Computed values

Task: estimate the r²SCAN result for ScPt12Sn3 (P4/mmm).
Answer: n(Sc 3d) per atom summed over filled states 1.8, band center ε_3d − EF of occupied Sc states -3.20 eV, n(Pt 5d) per atom summed over filled states 9.0, band center ε_5d − EF of occupied Pt states -3.43 eV, n(Sn 5s) per atom summed over filled states 1.4 and band center ε_5s − EF of occupied Sn states -8.15 eV

Q: What does r²SCAN give for MnIn2AlS6 (C2/c)?
A: The n(Mn 3d) per atom summed over filled states is 5.2, the VBM-referenced center of mass of the occupied Mn 3d partial DOS is -3.14 eV, the n(In 5s) per atom summed over filled states is 0.9, the VBM-referenced center of mass of the occupied In 5s partial DOS is -6.63 eV, the n(In 5p) per atom summed over filled states is 1.5 and the n(Al 3p) per atom summed over filled states is 1.7.

Task: estimate the r²SCAN result for Au3Ge4 (C2/m).
Answer: n(Au 5d) per atom summed over filled states 9.5, band center ε_5d − EF of occupied Au states -5.33 eV, n(Ge 4s) per atom summed over filled states 1.7, band center ε_4s − EF of occupied Ge states -8.25 eV, n(Ge 4p) per atom summed over filled states 2.6 and band center ε_4p − EF of occupied Ge states -3.71 eV

Q: What does r²SCAN give for Zr6FeP2 (P-62m)?
A: The n(Zr 4d) per atom summed over filled states is 3.1, the band center ε_4d − EF of occupied Zr states is -1.83 eV, the n(Fe 3d) per atom summed over filled states is 6.8, the band center ε_3d − EF of occupied Fe states is -2.31 eV, the n(P 3p) per atom summed over filled states is 3.8 and the band center ε_3p − EF of occupied P states is -3.87 eV.

Task: estimate the r2SCAN+rVV10 result for Sn3AsSe2 (C2/c).
Answer: n(Sn 5s) per atom summed over filled states 1.8, band center ε_5s − EF of occupied Sn states -6.21 eV, n(Sn 5p) per atom summed over filled states 1.9, n(As 4s) per atom summed over filled states 1.6, band center ε_4s − EF of occupied As states -10.83 eV and n(As 4p) per atom summed over filled states 3.6

Q: What does r²SCAN give for Sc4InC2As (P-6m2)?
A: The n(Sc 3d) per atom summed over filled states is 1.7, the n(In 5s) per atom summed over filled states is 1.3, the band center ε_5s − EF of occupied In states is -4.81 eV, the n(In 5p) per atom summed over filled states is 2.3, the band center ε_5p − EF of occupied In states is -1.80 eV and the n(C 2p) per atom summed over filled states is 3.5.

Q: What does r²SCAN give for Sr2MgAu3As4 (P-4m2)?
A: The n(Au 5d) per atom summed over filled states is 9.7, the band center ε_5d − EF of occupied Au states is -5.13 eV, the n(As 4s) per atom summed over filled states is 1.8, the band center ε_4s − EF of occupied As states is -11.27 eV, the n(As 4p) per atom summed over filled states is 4.2 and the band center ε_4p − EF of occupied As states is -3.57 eV.

Q: What does r²SCAN give for AgPdSnS4 (Imma)?
A: The n(Ag 4d) per atom summed over filled states is 9.7, the band center ε_4d − EF of occupied Ag states is -4.14 eV, the n(Pd 4d) per atom summed over filled states is 8.7, the band center ε_4d − EF of occupied Pd states is -4.02 eV, the n(Sn 5s) per atom summed over filled states is 1.2 and the band center ε_5s − EF of occupied Sn states is -8.76 eV.

Q: What does r2SCAN+U give for Na2CeYO4 (P2/m)?
A: The n(O 2p) per atom summed over filled states is 5.0 and the VBM-referenced center of mass of the occupied O 2p partial DOS is -4.26 eV.

Q: What does r2SCAN+rVV10 give for Ba6Bi3P (P21/c)?
A: The n(Ba 5p) per atom summed over filled states is 6.0, the VBM-referenced center of mass of the occupied Ba 5p partial DOS is -13.39 eV, the n(Bi 6s) per atom summed over filled states is 1.8, the VBM-referenced center of mass of the occupied Bi 6s partial DOS is -9.21 eV, the n(Bi 6p) per atom summed over filled states is 4.9 and the VBM-referenced center of mass of the occupied Bi 6p partial DOS is -0.68 eV.

Task: estimate the r2SCAN+U result for NH4NaNi3(P2O7)2·2H2O (C2/c).
Answer: n(N 2p) per atom summed over filled states 4.2, VBM-referenced center of mass of the occupied N 2p partial DOS -7.92 eV, n(H 1s) per atom summed over filled states 0.4 and VBM-referenced center of mass of the occupied H 1s partial DOS -7.71 eV

Task: estimate the r2SCAN+rVV10 result for CsMnZrS3 (Cmcm).
Answer: n(Cs 5p) per atom summed over filled states 6.0, band center ε_5p − EF of occupied Cs states -9.66 eV, n(Mn 3d) per atom summed over filled states 5.5, band center ε_3d − EF of occupied Mn states -3.35 eV, n(Zr 4d) per atom summed over filled states 2.8 and n(S 3p) per atom summed over filled states 4.9

Q: What does r²SCAN give for LaIrZn (Pnma)?
A: The n(La 5d) per atom summed over filled states is 2.4, the band center ε_5d − EF of occupied La states is -2.75 eV, the n(La 4f) per atom summed over filled states is 0.2, the band center ε_4f − EF of occupied La states is -1.89 eV, the n(Ir 5d) per atom summed over filled states is 8.3 and the band center ε_5d − EF of occupied Ir states is -2.30 eV.

Q: What does r²SCAN give for Ti3Ni2Ga3 (P-62m)?
A: The n(Ga 4p) per atom summed over filled states is 2.5 and the band center ε_4p − EF of occupied Ga states is -3.33 eV.

Task: estimate the r2SCAN+rVV10 result for K2(SH)I (P21/m).
Answer: n(K 3p) per atom summed over filled states 6.0, VBM-referenced center of mass of the occupied K 3p partial DOS -12.50 eV, n(H 1s) per atom summed over filled states 0.8, VBM-referenced center of mass of the occupied H 1s partial DOS -6.66 eV, n(S 3p) per atom summed over filled states 5.0 and VBM-referenced center of mass of the occupied S 3p partial DOS -1.02 eV

Q: What does r²SCAN give for Ti3AgN (Cmcm)?
A: The n(Ti 3d) per atom summed over filled states is 2.8, the band center ε_3d − EF of occupied Ti states is -1.83 eV, the n(Ag 4d) per atom summed over filled states is 9.7, the band center ε_4d − EF of occupied Ag states is -5.45 eV, the n(N 2p) per atom summed over filled states is 4.2 and the band center ε_2p − EF of occupied N states is -5.35 eV.

Task: estimate the r2SCAN+rVV10 result for Tl3AgU2S6 (C2/m).
Answer: n(Tl 6s) per atom summed over filled states 1.9, band center ε_6s − EF of occupied Tl states -5.23 eV, n(Tl 6p) per atom summed over filled states 0.9, n(Ag 4d) per atom summed over filled states 9.9, band center ε_4d − EF of occupied Ag states -3.91 eV and n(U 6d) per atom summed over filled states 2.4

Task: estimate the r²SCAN result for Sc4Ir3Zn (I4/mmm).
Answer: n(Sc 3d) per atom summed over filled states 1.9, band center ε_3d − EF of occupied Sc states -2.63 eV, n(Ir 5d) per atom summed over filled states 8.1, band center ε_5d − EF of occupied Ir states -3.00 eV, n(Zn 3d) per atom summed over filled states 9.9 and band center ε_3d − EF of occupied Zn states -7.53 eV

Task: estimate the r²SCAN result for Cu2TiGa (Fm-3m).
Answer: n(Cu 3d) per atom summed over filled states 9.7, band center ε_3d − EF of occupied Cu states -4.02 eV, n(Ti 3d) per atom summed over filled states 3.1, band center ε_3d − EF of occupied Ti states -2.40 eV, n(Ga 4s) per atom summed over filled states 1.2 and band center ε_4s − EF of occupied Ga states -7.85 eV

Q: What does r2SCAN+rVV10 give for 6H-rubidium magnesium trichloride?
A: The n(Rb 4p) per atom summed over filled states is 6.0, the VBM-referenced center of mass of the occupied Rb 4p partial DOS is -8.59 eV, the n(Cl 3p) per atom summed over filled states is 5.8 and the VBM-referenced center of mass of the occupied Cl 3p partial DOS is -1.42 eV.

Q: What does r2SCAN+rVV10 give for SnH2F4 (Cc)?
A: The n(F 2p) per atom summed over filled states is 5.6 and the VBM-referenced center of mass of the occupied F 2p partial DOS is -3.91 eV.

Task: estimate the r²SCAN result for Y3NbAl8 (R3m).
Answer: n(Y 4d) per atom summed over filled states 2.3, band center ε_4d − EF of occupied Y states -2.00 eV, n(Nb 4d) per atom summed over filled states 4.3, band center ε_4d − EF of occupied Nb states -1.53 eV, n(Al 3p) per atom summed over filled states 2.2 and band center ε_3p − EF of occupied Al states -3.40 eV

Task: estimate the r²SCAN result for Co2TaAl (P4/mmm).
Answer: n(Co 3d) per atom summed over filled states 7.8, band center ε_3d − EF of occupied Co states -2.39 eV, n(Ta 5d) per atom summed over filled states 4.1, band center ε_5d − EF of occupied Ta states -3.07 eV, n(Al 3p) per atom summed over filled states 2.5 and band center ε_3p − EF of occupied Al states -3.91 eV

Q: What does r²SCAN give for Au4Al3Sn (Pmm2)?
A: The n(Au 5d) per atom summed over filled states is 9.6, the band center ε_5d − EF of occupied Au states is -5.58 eV, the n(Al 3p) per atom summed over filled states is 2.2, the band center ε_3p − EF of occupied Al states is -4.30 eV, the n(Sn 5s) per atom summed over filled states is 1.6 and the band center ε_5s − EF of occupied Sn states is -7.35 eV.